Simulation summary

formula, symmetry, case, method, remark, result
Sr5MgZn2, I4/mcm, -, r2SCAN meta-GGA, -, (ρλ)_max (worst transport axis) 50.9 ×10⁻¹⁶ Ω m²
Al₀.₁₂₅Ga₀.₈₇₅P₀.₆₈₇₅Sb₀.₃₁₂₅–GaAs heterointerface grown on GaAs(001), -, -, HSE06+SOC, the electron barrier from the first layer into the second and hole barrier from the first layer into the second missed their lab checks, conduction-band edge of the second layer above that of the first layer -0.352 eV
O₃SrTi, Imma, "substitutional Nb on the Ti site, in the growth that favours it most", r2SCAN with HSE06 band edges, "further charges may be stable; By its imaginary polar vibration the perfect crystal would distort at 0 K, and these numbers are for the undistorted form", formation energy at the VBM for charge state +1 -3.25 eV; formation energy at the VBM for charge state 0 0.13 eV
Fe₆Sn₆Ti, P6/mmm, -, r2SCAN+SOC, -, local orbital moment on Fe for spin quantisation along the c axis 0.070 Bohr magnetons; μ_orb of Fe (spins ∥ a) 0.074 Bohr magnetons
wurtzite GaN, P63mc, Sn on Ga's site, HSE06 hybrid DFT, further charges may be stable, (+1/0) donor level above the valence band 3.17 eV
Au₂BaO₁₆S₄, C2/m, at 300 K, r2SCAN meta-GGA, -, frequency ω at which the normalized cumulative κL of 100 nm grains reaches 50% 53 cm⁻¹
Au₃NbTe₄, P4̄3m, -, HSE06+SOC, -, intrinsic thermopower at 900 K 599 uV/K
AlO₄Ta, C2/m, substitutional W on the Ta site, r2SCAN with HSE06 band edges, -, zero-phonon transition energy for hole capture by the q = 0 defect 4.09 eV
Bi₃SbSe₆, P2₁/m, -, r2SCAN+SOC, "The undoped crystal's own electrons and holes change the coefficient by 10 μV/K or more up to 10¹⁸ per cm³ at 600 K and up to 10¹⁹ at 900 K, and the second set's often at heavier doping and lower temperature too. Those values, of which some even have their sign reversed, hang on the gap, and on giving electrons and holes the same relaxation time. r2SCAN usually makes a gap too narrow. HSE06 gives these bands a gap of 0.86 eV", intrinsic S at T = 300 K along the principal axis with the smallest σ -314 uV/K
Cu₂Se₃Ti, C2/m, H interstitial, HSE06 hybrid DFT, -, (+1/0) donor level above the valence band 0.55 eV; donor ionization energy (+1/0) 0.29 eV; acceptor ionization energy (0/−1) 0.84 eV; (0/−1) acceptor level below the conduction band 0.00 eV
BiO₁₉Ta₇, P6̄c2, "substitutional Ni on the Ta site, site 2c at 1/3 2/3 0", r2SCAN with HSE06 band edges, further charges may be stable, (+2/−1) transition level above the valence band 1.03 eV; (+2/−1) transition level below the conduction band 3.39 eV
C₂₂H₃₆N₆NiO₂S₄, P1̄, -, r2SCAN+rVV10 shifted to the HSE06 gap, -, ideal solar cell efficiency for a 0.5 μm thick absorber with direct absorption only 12.0 %